Calculated properties

39R-silicon carbide (+1.5% biaxial strain parallel to (0001)) was studied in PBEsol, where its out-of-plane strain normal to (0001) equals -0.307 %.
Within PET-OMat-S (machine-learned potential), trigonal AgLiClBr [No. 156] is found to have a B0 of 24 GPa.
tetragonal NaAlTe₂ [No. 140] (-0.5% biaxial strain parallel to (001)) was studied in PBEsol, where its out-of-plane strain normal to (001) equals 0.145 %.
Within SCAN, cubic SiGa [No. 225] is found to have an average DOS within approximately ±0.2 eV of the Fermi level of 0.399 states/eV per atom and a mean Fermi speed of 14.25 10⁵ m/s.
A sheet of HfSTe was studied in WC (remark: doubtful), where its average DOS within approximately ±0.2 eV of the Fermi level equals 0.195 states/eV per atom.
Within PET-OMat-S (machine-learned potential), monoclinic CoPt₃Ni₂ [No. 10] is found to have a V/N of 13.4 Å^3/atom.
When TiN (Fm-3m) is measured, the bulk modulus is 292 GPa. titanium nitride was studied in MACE-MPA-0 (machine-learned potential), where its B0 equals 242 GPa.
In2AlSb3 [C222] was studied in PET-OMat-S (machine-learned potential), where its E_f equals -0.12 eV atom⁻¹.
Within PBE, tetragonal GePb₃ [No. 115] (remark: without LO-TO splitting) is found to have a highest optical phonon frequency at Γ of 160 1/cm.
Within PBEsol, tetragonal Mn₃Ag₂Cu₅ [No. 123] (-0.8% biaxial strain parallel to (001)) is found to have a magnetic moment per atom of 1.09 μB per atom.
tetragonal AgTiCo₆C₂ [No. 123] was studied in PBEsol, where its density ρ equals 8.469 g/cm³, its nearest-neighbor distance averaged over all atoms equals 2.015 angstrom, its lattice parameter a equals 3.723 angstrom, its c lattice constant equals 7.546 angstrom and its avg. NN distance at the Ag site (12 neighbors) equals 2.715 angstrom.
trigonal Fe₆SnPb₂Si₃ [No. 156] (fixed Fe₆SnGe₂Si₃ cell) was studied in PBE, where its magnetic moment per atom equals 0.52 μB per atom.